Simulation summary

compound	space group	theory	result
monoclinic Na3Rh2NpS6	#12	DFT (r2SCAN)	hole eff. mass (b direction) 1.5 mₑ; effective mass of holes at 3° to the a-axis 1.8 mₑ; m_h at 3° to the (001) plane normal 17 mₑ
Pd4Te3Br4	P-1	r2SCAN+rVV10	hole effective mass m_h* at 16° to the [101] axis 1.9 mₑ; hole effective mass m_h* at 16° to the [10−1] axis 4.8 mₑ; hole mass m_h at 5° off the b-axis 9.0 mₑ
monoclinic RbNaLaBr5	#15	r2SCAN+rVV10	hole effective mass m_h* at 3° to the [10−1] axis 1.1 mₑ; hole eff. mass (b direction) 19 mₑ; hole effective mass m_h* at 11° to the [101] axis 20 mₑ
rhombohedral CuFe2S4	#160	DFT (r2SCAN)	basal-plane hole effective mass 1.1 mₑ; c-axis hole effective mass 3.5 mₑ
monoclinic Rb2CuCoCl6	#12	r2SCAN+U	m_h* normal to the bc plane 0.49 mₑ; c-axis hole effective mass 2.2 mₑ; hole eff. mass (b direction) 2.4 mₑ
MgP3O9	Cc	DFT (r2SCAN)	effective mass of holes at 13° to the a-axis 17 mₑ; m_h at 13° to the (001) plane normal 34 mₑ; hole eff. mass (b direction) 44 mₑ
rhombohedral ordered Ba0.8Ca0.2Te	#166	r2SCAN+rVV10	basal-plane hole effective mass 0.91 mₑ; c-axis hole effective mass 0.82 mₑ
triclinic C11H4F3NS	#2	r2SCAN+rVV10	valence-band hole effective mass at an angle of 25° to the reciprocal axis a* 3.2 mₑ; hole effective mass along [1−1−1] 4.7 mₑ; hole effective mass m_h* at 9° to the [01−1] axis 12 mₑ
triclinic TlCdFe2Br8	#1	r2SCAN+U+rVV10	hole effective mass at 9° from the normal to the ac plane 20 mₑ
monoclinic RbNa3Ag2As2	#6	r2SCAN+rVV10	hole eff. mass (b direction) 0.24 mₑ; hole effective mass m_h* at 8° to the [101] axis 1.3 mₑ; hole effective mass m_h* at 13° to the [10−1] axis 2.7 mₑ
tetragonal ordered ZnTe0.5Se0.5	#115	r2SCAN+rVV10	basal-plane hole effective mass 0.43 mₑ; c-axis hole effective mass 0.62 mₑ
monoclinic Li3NdY2Se6	#12	DFT (r2SCAN)	effective hole mass along the ab-plane normal 0.35 mₑ; hole eff. mass (b direction) 1.9 mₑ; effective mass of holes in the a direction 2.0 mₑ
C9H22ClNO6	P-1	r2SCAN+rVV10	hole effective mass m_h* at 4° to the [01−1] axis 12 mₑ
monoclinic LiNpICl4	#12	r2SCAN+rVV10	hole eff. mass (b direction) 3.8 mₑ; effective mass of holes in the a direction 3.9 mₑ
triclinic RbMnCl3·2H2O	#2	r2SCAN+U	hole effective mass m_h* at 7° to the [011] axis 18 mₑ; hole effective mass m_h* at 16° to the [110] axis 31 mₑ
BiZnIn2O6	R3	DFT (r2SCAN)	basal-plane hole effective mass 5.1 mₑ; c-axis hole effective mass 2.9 mₑ
Cs4RbH5	R-3m	r2SCAN+rVV10	basal-plane hole effective mass 0.86 mₑ; c-axis hole effective mass 0.90 mₑ
trigonal KBiCdBr6	#163	r2SCAN+rVV10	basal-plane hole effective mass 11 mₑ; c-axis hole effective mass 12 mₑ
tetragonal SrMgSF2	#99	DFT (r2SCAN)	basal-plane hole effective mass 0.84 mₑ
rhombohedral MnZr(BO3)2	#148	r2SCAN+U	basal-plane hole effective mass 3.5 mₑ; c-axis hole effective mass 4.8 mₑ
monoclinic indium germanate	-	DFT (r2SCAN)	effective mass of holes at 9° to the a-axis 1.5 mₑ; m_h at 9° to the (001) plane normal 7.3 mₑ; hole eff. mass (b direction) 7.3 mₑ
monoclinic K3GdF6	#14	DFT (r2SCAN)	hole eff. mass (b direction) 45 mₑ
C12H21ClN2O	P-1	r2SCAN+rVV10	m_h at 15° to the (001) plane normal 21 mₑ; hole effective mass m_h* at 3° to the [1−10] axis 28 mₑ
Na2AgCaF6	P1	DFT (r2SCAN)	hole effective mass at 5° from the normal to the ac plane 5.3 mₑ